Calculated properties

| Compound | Space group | Method | Result |
|---|---|---|---|
| Co2NiZnN | P4/mmm | DFT (r2SCAN) | electrons per atom (filled shells, N 2p) 4.4; band centre from the Fermi level (filled shells, N 2p) -7.26 eV |
| AuIrSe2 | R-3m | DFT (r2SCAN) | electrons per atom (filled shells, Au 5d) 9.6; band centre from the valence band top (filled shells, Au 5d) -3.13 eV; electrons per atom (filled shells, Ir 5d) 7.7; band centre from the valence band top (filled shells, Ir 5d) -2.56 eV; electrons per atom (filled shells, Se 4p) 4.3; band centre from the valence band top (filled shells, Se 4p) -4.04 eV |
| Rb2OsI2Br4 | Fmmm | r2SCAN+rVV10 | electrons per atom (filled shells, Rb 4p) 6.0; band centre from the valence band top (filled shells, Rb 4p) -10.58 eV; electrons per atom (filled shells, Os 5d) 6.3; band centre from the valence band top (filled shells, Os 5d) -3.25 eV; electrons per atom (filled shells, I 5p) 5.3; band centre from the valence band top (filled shells, I 5p) -2.16 eV |
| Cs3TlW2S8 | P-3m1 | r2SCAN+rVV10 | electrons per atom (filled shells, S 3p) 4.6; band centre from the valence band top (filled shells, S 3p) -1.75 eV |
| NaLiZn2Br6 | C2/c | r2SCAN+rVV10 | electrons per atom (filled shells, Zn 3d) 10; band centre from the valence band top (filled shells, Zn 3d) -5.70 eV; electrons per atom (filled shells, Br 4p) 5.7; band centre from the valence band top (filled shells, Br 4p) -1.59 eV |
| Se2IBr | C2/c | r2SCAN+rVV10 | electrons per atom (filled shells, Se 4p) 4.0; band centre from the valence band top (filled shells, Se 4p) -3.46 eV; electrons per atom (filled shells, I 5p) 5.0; band centre from the valence band top (filled shells, I 5p) -2.40 eV; electrons per atom (filled shells, Br 4p) 5.1; band centre from the valence band top (filled shells, Br 4p) -2.93 eV |
| Zr2V4Ga3C3 | C2/c | DFT (r2SCAN) | electrons per atom (filled shells, Ga 4p) 2.4; band centre from the Fermi level (filled shells, Ga 4p) -3.64 eV; electrons per atom (filled shells, C 2p) 3.3; band centre from the Fermi level (filled shells, C 2p) -4.27 eV |
| Pt2AuAl | P4/mmm | DFT (r2SCAN) | electrons per atom (filled shells, Pt 5d) 9.1; band centre from the Fermi level (filled shells, Pt 5d) -3.37 eV; electrons per atom (filled shells, Au 5d) 9.6; band centre from the Fermi level (filled shells, Au 5d) -5.10 eV; electrons per atom (filled shells, Al 3p) 2.1; band centre from the Fermi level (filled shells, Al 3p) -5.12 eV |
| BaFe2Ga3 | Cmcm | DFT (r2SCAN) | electrons per atom (filled shells, Ba 5p) 5.9; band centre from the Fermi level (filled shells, Ba 5p) -13.90 eV; electrons per atom (filled shells, Fe 3d) 6.7; band centre from the Fermi level (filled shells, Fe 3d) -2.78 eV; electrons per atom (filled shells, Ga 4s) 1.2; band centre from the Fermi level (filled shells, Ga 4s) -6.78 eV |
| La2Co4Ge3Sb | P4mm | DFT (r2SCAN) | electrons per atom (filled shells, Ge 4s) 1.4; band centre from the Fermi level (filled shells, Ge 4s) -9.07 eV; electrons per atom (filled shells, Ge 4p) 3.0; band centre from the Fermi level (filled shells, Ge 4p) -3.24 eV; electrons per atom (filled shells, Sb 5s) 1.5; band centre from the Fermi level (filled shells, Sb 5s) -10.26 eV |
| AlCrWO6 | P-31c | r2SCAN+U | electrons per atom (filled shells, O 2p) 5.0; band centre from the valence band top (filled shells, O 2p) -3.24 eV |
| BaTbMn2O5 | P4/nmm | r2SCAN+U | electrons per atom (filled shells, Ba 5p) 5.9; band centre from the Fermi level (filled shells, Ba 5p) -12.79 eV; electrons per atom (filled shells, Tb 5d) 1.2; band centre from the Fermi level (filled shells, Tb 5d) -4.78 eV; electrons per atom (filled shells, Mn 3d) 5.1; band centre from the Fermi level (filled shells, Mn 3d) -3.98 eV |
| Sc5Pt | C2/m | DFT (r2SCAN) | electrons per atom (filled shells, Sc 3d) 1.9; band centre from the Fermi level (filled shells, Sc 3d) -1.20 eV; electrons per atom (filled shells, Pt 5d) 9.0; band centre from the Fermi level (filled shells, Pt 5d) -4.03 eV |
| BaMnO2Se | Cmcm | DFT (r2SCAN) | electrons per atom (filled shells, Se 4p) 4.9; band centre from the valence band top (filled shells, Se 4p) -1.37 eV |
| RbCeZnSe3 | Cmcm | r2SCAN+rVV10 | electrons per atom (filled shells, Rb 4p) 6.0; band centre from the valence band top (filled shells, Rb 4p) -11.68 eV; electrons per atom (filled shells, Ce 5d) 1.8; electrons per atom (filled shells, Ce 4f) 1.3; band centre from the valence band top (filled shells, Ce 4f) -0.30 eV; electrons per atom (filled shells, Zn 3d) 10 |
| La2Pd4Ga3Sb | P-4m2 | DFT (r2SCAN) | electrons per atom (filled shells, La 5d) 2.0; band centre from the Fermi level (filled shells, La 5d) -2.59 eV; electrons per atom (filled shells, La 4f) 0.2; band centre from the Fermi level (filled shells, La 4f) -1.90 eV; electrons per atom (filled shells, Pd 4d) 9.3; band centre from the Fermi level (filled shells, Pd 4d) -3.50 eV |
| InNb3O9 | P21 | DFT (r2SCAN) | electrons per atom (filled shells, In 5s) 0.5; band centre from the valence band top (filled shells, In 5s) -4.66 eV; electrons per atom (filled shells, In 5p) 0.7; band centre from the valence band top (filled shells, In 5p) -3.18 eV; electrons per atom (filled shells, Nb 4d) 2.5; band centre from the valence band top (filled shells, Nb 4d) -3.32 eV |
| Cs6WAs4 | P63mc | r2SCAN+rVV10 | electrons per atom (filled shells, As 4p) 4.3; band centre from the valence band top (filled shells, As 4p) -1.54 eV |
| CaAg2Zn4 | I4/mmm | DFT (r2SCAN) | electrons per atom (filled shells, Ag 4d) 9.9; band centre from the Fermi level (filled shells, Ag 4d) -5.12 eV; electrons per atom (filled shells, Zn 3d) 10; band centre from the Fermi level (filled shells, Zn 3d) -7.53 eV |
| La2Pd3Zn5 | Ibam | DFT (r2SCAN) | electrons per atom (filled shells, Zn 3d) 10; band centre from the Fermi level (filled shells, Zn 3d) -7.42 eV |
| Ca3SnI8 | R-3m | r2SCAN+rVV10 | electrons per atom (filled shells, Sn 5s) 2.0; band centre from the valence band top (filled shells, Sn 5s) -5.28 eV; electrons per atom (filled shells, Sn 5p) 1.7; electrons per atom (filled shells, I 5p) 5.6; band centre from the valence band top (filled shells, I 5p) -2.09 eV |
| BiNiO(AsO4) | P-1 | r2SCAN+U | electrons per atom (filled shells, As 4s) 0.5; band centre from the valence band top (filled shells, As 4s) -8.82 eV; electrons per atom (filled shells, As 4p) 1.2; band centre from the valence band top (filled shells, As 4p) -5.09 eV; electrons per atom (filled shells, O 2p) 5.0; band centre from the valence band top (filled shells, O 2p) -2.84 eV |
| Ca5Sn | Cmmm | DFT (r2SCAN) | electrons per atom (filled shells, Sn 5s) 1.8; band centre from the Fermi level (filled shells, Sn 5s) -7.00 eV; electrons per atom (filled shells, Sn 5p) 4.5; band centre from the Fermi level (filled shells, Sn 5p) -1.64 eV |
| 3c-Fe7Se8 | - | DFT (r2SCAN) | electrons per atom (filled shells, Fe 3d) 6.4; band centre from the valence band top (filled shells, Fe 3d) -3.50 eV; electrons per atom (filled shells, Se 4p) 4.8; band centre from the valence band top (filled shells, Se 4p) -3.66 eV |
| tavorite iron fluorosulfate | P-1 | r2SCAN+U | electrons per atom (filled shells, Fe 3d) 5.6; band centre from the valence band top (filled shells, Fe 3d) -5.87 eV; electrons per atom (filled shells, S 3p) 1.2; band centre from the valence band top (filled shells, S 3p) -6.24 eV; electrons per atom (filled shells, O 2p) 4.9; band centre from the valence band top (filled shells, O 2p) -2.99 eV |
| C30H32N2O2S2Si2 | P-1 | r2SCAN+rVV10 | electrons per atom (filled shells, N 2p) 3.5; band centre from the valence band top (filled shells, N 2p) -4.23 eV; electrons per atom (filled shells, H 1s) 0.6; band centre from the valence band top (filled shells, H 1s) -5.33 eV; electrons per atom (filled shells, Si 3p) 1.5; band centre from the valence band top (filled shells, Si 3p) -3.88 eV |
| Rb2KPu3O12 | R-3m | r2SCAN+U | electrons per atom (filled shells, Rb 4p) 6.0; band centre from the valence band top (filled shells, Rb 4p) -8.98 eV; electrons per atom (filled shells, K 3p) 6.0; band centre from the valence band top (filled shells, K 3p) -11.59 eV; electrons per atom (filled shells, Pu 6d) 1.6; band centre from the valence band top (filled shells, Pu 6d) -3.40 eV |
| Ag7Zn | Fm-3m | DFT (r2SCAN) | electrons per atom (filled shells, Ag 4d) 9.9; band centre from the Fermi level (filled shells, Ag 4d) -4.89 eV; electrons per atom (filled shells, Zn 3d) 10; band centre from the Fermi level (filled shells, Zn 3d) -7.62 eV |
| Hf4GeAs7 | Pm | DFT (r2SCAN) | electrons per atom (filled shells, Hf 5d) 3.1; band centre from the Fermi level (filled shells, Hf 5d) -3.17 eV; electrons per atom (filled shells, Ge 4s) 1.4; band centre from the Fermi level (filled shells, Ge 4s) -8.51 eV; electrons per atom (filled shells, Ge 4p) 2.7; electrons per atom (filled shells, As 4s) 1.6 |
| K4CuV5O15Cl | P4 | r2SCAN+U | electrons per atom (filled shells, K 3p) 6.0; band centre from the valence band top (filled shells, K 3p) -12.11 eV; electrons per atom (filled shells, Cu 3d) 9.1; band centre from the valence band top (filled shells, Cu 3d) -3.76 eV; electrons per atom (filled shells, V 3d) 2.9; band centre from the valence band top (filled shells, V 3d) -4.23 eV |
| BaAu4Bi | F-43m | DFT (r2SCAN) | electrons per atom (filled shells, Ba 5p) 6.0; band centre from the Fermi level (filled shells, Ba 5p) -13.42 eV; electrons per atom (filled shells, Au 5d) 9.8; band centre from the Fermi level (filled shells, Au 5d) -4.20 eV; electrons per atom (filled shells, Bi 6s) 1.9; band centre from the Fermi level (filled shells, Bi 6s) -10.75 eV |
| NpGa4 | Imma | DFT (r2SCAN) | electrons per atom (filled shells, Np 6d) 2.8; band centre from the Fermi level (filled shells, Np 6d) -2.95 eV; electrons per atom (filled shells, Np 5f) 4.1; band centre from the Fermi level (filled shells, Np 5f) -1.09 eV; electrons per atom (filled shells, Ga 4s) 1.0; band centre from the Fermi level (filled shells, Ga 4s) -6.07 eV |